{"compound": "m-hafnium dioxide", "system": "F on the O site paired with Lu on the Hf site (FO–LuHf), charge +1, spin 1/2, on the O site with 3 Hf at a mean 2.08 Å, about C1 symmetry, nucleus: Lu with 6 O at 2.14 to 2.38 Å and 1 F at 2.22 Å, part of the defect, 2.38 Å from the atom with the most spin", "method": "HSE06", "remark": "the isotropic part lacks core polarization", "A_iso(¹⁷⁵Lu) [MHz]": -17.9, "anisotropic ¹⁷⁵Lu hyperfine constant b (A∥ = a + 2b) [MHz]": 5.18}